Calculated properties

Formula; Theory; Remark; Result
amorphous silicon calcium aluminum oxynitride (Si0.72Ca0.17Al0.11O0.562N0.809); r2SCAN+rVV10; "a learned potential made the glass; this method failed its lab check; its conductivities tend to be low"; thermal conductivity (Allen-Feldman, 600 K) 1.35 W m⁻¹ K⁻¹
a-Al0.8Ge0.2O1.6; r2SCAN+rVV10; "a learned potential made the glass; this method failed its lab check; its conductivities tend to be low"; thermal conductivity (Allen-Feldman, 600 K) 1.56 W m⁻¹ K⁻¹
amorphous silicon-carbon-hydrogen (46 at.% Si, 46 at.% C and 8 at.% H, density 2.660 g/cm³); r2SCAN+rVV10; "a learned potential made the glass; this method failed its lab check; its conductivities tend to be low"; thermal conductivity (Allen-Feldman, 600 K) 1.58 W m⁻¹ K⁻¹
amorphous hafnium lanthanum oxynitride (Hf0.6La0.4O1.377N0.282); r2SCAN+rVV10; "a learned potential made the glass; this method failed its lab check; its conductivities tend to be low"; "thermal conductivity (Allen-Feldman, 100 K) 0.409 W m⁻¹ K⁻¹; thermal conductivity (Allen-Feldman, 150 K) 0.547 W m⁻¹ K⁻¹; thermal conductivity (Allen-Feldman, 200 K) 0.648 W m⁻¹ K⁻¹; thermal conductivity (Allen-Feldman, 250 K) 0.718 W m⁻¹ K⁻¹; thermal conductivity (Allen-Feldman, 400 K) 0.825 W m⁻¹ K⁻¹; thermal conductivity (Allen-Feldman, 500 K) 0.857 W m⁻¹ K⁻¹"
amorphous Si95Zr5 oxynitride with 40% N; r2SCAN+rVV10; "a learned potential made the glass; the cells have voids; this method failed its lab check; its conductivities tend to be low"; thermal conductivity (Allen-Feldman, 600 K) 1.15 W m⁻¹ K⁻¹
a-Zn0.72Ge0.28O1.28; r2SCAN+rVV10; "a learned potential made the glass; this method failed its lab check; its conductivities tend to be low"; thermal conductivity (Allen-Feldman, 600 K) 0.768 W m⁻¹ K⁻¹
amorphous hafnium aluminum oxynitride (Hf0.52Al0.48O0.704N0.704); r2SCAN+rVV10; "a learned potential made the glass; this method failed its lab check; its conductivities tend to be low"; "thermal conductivity (Allen-Feldman, 100 K) 0.339 W m⁻¹ K⁻¹; thermal conductivity (Allen-Feldman, 150 K) 0.491 W m⁻¹ K⁻¹; thermal conductivity (Allen-Feldman, 200 K) 0.616 W m⁻¹ K⁻¹; thermal conductivity (Allen-Feldman, 250 K) 0.713 W m⁻¹ K⁻¹; thermal conductivity (Allen-Feldman, 400 K) 0.880 W m⁻¹ K⁻¹; thermal conductivity (Allen-Feldman, 500 K) 0.935 W m⁻¹ K⁻¹"
a-Se0.55Ge0.38As0.07; r2SCAN+rVV10; "a learned potential made the glass; this method failed its lab check; its conductivities tend to be low"; thermal conductivity (Allen-Feldman, 600 K) 0.183 W m⁻¹ K⁻¹
a-Zr0.63Si0.23Ba0.14O1.86; r2SCAN+rVV10; "a learned potential made the glass; this method failed its lab check; its conductivities tend to be low"; thermal conductivity (Allen-Feldman, 600 K) 0.866 W m⁻¹ K⁻¹
a-Al0.56Hf0.39Ti0.05O1.72; r2SCAN+rVV10; "a learned potential made the glass; this method failed its lab check; its conductivities tend to be low"; thermal conductivity (Allen-Feldman, 600 K) 1.14 W m⁻¹ K⁻¹
a-Zr0.69Y0.31O1.84; r2SCAN+rVV10; "a learned potential made the glass; this method failed its lab check; its conductivities tend to be low"; thermal conductivity (Allen-Feldman, 600 K) 1.16 W m⁻¹ K⁻¹
a-Hf0.56Ta0.27Al0.17O2.05; r2SCAN+rVV10; "a learned potential made the glass; this method failed its lab check; its conductivities tend to be low"; thermal conductivity (Allen-Feldman, 600 K) 0.923 W m⁻¹ K⁻¹
a-Se0.72Ge0.16Sn0.12; r2SCAN+rVV10; "a learned potential made the glass; this method failed its lab check; its conductivities tend to be low"; "thermal conductivity (Allen-Feldman, 100 K) 0.123 W m⁻¹ K⁻¹; thermal conductivity (Allen-Feldman, 150 K) 0.130 W m⁻¹ K⁻¹; thermal conductivity (Allen-Feldman, 200 K) 0.133 W m⁻¹ K⁻¹; thermal conductivity (Allen-Feldman, 250 K) 0.134 W m⁻¹ K⁻¹; thermal conductivity (Allen-Feldman, 400 K) 0.136 W m⁻¹ K⁻¹; thermal conductivity (Allen-Feldman, 500 K) 0.136 W m⁻¹ K⁻¹"
a-In0.76Zn0.18Hf0.06O1.44; r2SCAN+rVV10; "a learned potential made the glass; this method failed its lab check; its conductivities tend to be low"; "thermal conductivity (Allen-Feldman, 100 K) 0.459 W m⁻¹ K⁻¹; thermal conductivity (Allen-Feldman, 150 K) 0.604 W m⁻¹ K⁻¹; thermal conductivity (Allen-Feldman, 200 K) 0.703 W m⁻¹ K⁻¹; thermal conductivity (Allen-Feldman, 250 K) 0.770 W m⁻¹ K⁻¹; thermal conductivity (Allen-Feldman, 400 K) 0.870 W m⁻¹ K⁻¹; thermal conductivity (Allen-Feldman, 500 K) 0.899 W m⁻¹ K⁻¹"
a-In0.56Sn0.37Ge0.07O1.72; r2SCAN+rVV10; "a learned potential made the glass; this method failed its lab check; its conductivities tend to be low"; thermal conductivity (Allen-Feldman, 600 K) 0.892 W m⁻¹ K⁻¹
amorphous Si91B9 oxide; r2SCAN+rVV10; "a learned potential made the glass; the cells have voids; this method failed its lab check; its conductivities tend to be low"; thermal conductivity (Allen-Feldman, 600 K) 1.11 W m⁻¹ K⁻¹
amorphous Al57Hf43 oxynitride with 5% N; r2SCAN+rVV10; "a learned potential made the glass; this method failed its lab check; its conductivities tend to be low"; thermal conductivity (Allen-Feldman, 600 K) 1.11 W m⁻¹ K⁻¹
a-Ta0.36Bi0.14Te0.5O2.11; r2SCAN+rVV10; "a learned potential made the glass; this method failed its lab check; its conductivities tend to be low"; thermal conductivity (Allen-Feldman, 600 K) 0.658 W m⁻¹ K⁻¹
a-Al0.52Ti0.35Ta0.13O1.8; r2SCAN+rVV10; "a learned potential made the glass; this method failed its lab check; its conductivities tend to be low"; thermal conductivity (Allen-Feldman, 600 K) 1.37 W m⁻¹ K⁻¹
a-Si0.53La0.3Hf0.17O1.85; r2SCAN+rVV10; "a learned potential made the glass; this method failed its lab check; its conductivities tend to be low"; "thermal conductivity (Allen-Feldman, 100 K) 0.330 W m⁻¹ K⁻¹; thermal conductivity (Allen-Feldman, 150 K) 0.430 W m⁻¹ K⁻¹; thermal conductivity (Allen-Feldman, 200 K) 0.499 W m⁻¹ K⁻¹; thermal conductivity (Allen-Feldman, 250 K) 0.550 W m⁻¹ K⁻¹; thermal conductivity (Allen-Feldman, 400 K) 0.639 W m⁻¹ K⁻¹; thermal conductivity (Allen-Feldman, 500 K) 0.671 W m⁻¹ K⁻¹"
amorphous lanthanum aluminum oxynitride (La0.61Al0.39O1.39N0.073); r2SCAN+rVV10; "a learned potential made the glass; this method failed its lab check; its conductivities tend to be low"; thermal conductivity (Allen-Feldman, 600 K) 0.851 W m⁻¹ K⁻¹
amorphous silicon calcium oxynitride (Si0.53Ca0.47O1.19N0.227); r2SCAN+rVV10; "a learned potential made the glass; this method failed its lab check; its conductivities tend to be low"; thermal conductivity (Allen-Feldman, 600 K) 1.03 W m⁻¹ K⁻¹
a-C0.52Si0.24N0.14O0.1 (density 2.413 g/cm³); r2SCAN+rVV10; "a learned potential made the glass; this method failed its lab check; its conductivities tend to be low"; thermal conductivity (Allen-Feldman, 600 K) 1.47 W m⁻¹ K⁻¹
a-Si0.44H0.3C0.19O0.07 (density 2.209 g/cm³); r2SCAN+rVV10; "a learned potential made the glass; this method failed its lab check; its conductivities tend to be low"; "thermal conductivity (Allen-Feldman, 100 K) 0.303 W m⁻¹ K⁻¹; thermal conductivity (Allen-Feldman, 150 K) 0.427 W m⁻¹ K⁻¹; thermal conductivity (Allen-Feldman, 200 K) 0.513 W m⁻¹ K⁻¹; thermal conductivity (Allen-Feldman, 250 K) 0.574 W m⁻¹ K⁻¹; thermal conductivity (Allen-Feldman, 400 K) 0.676 W m⁻¹ K⁻¹; thermal conductivity (Allen-Feldman, 500 K) 0.710 W m⁻¹ K⁻¹"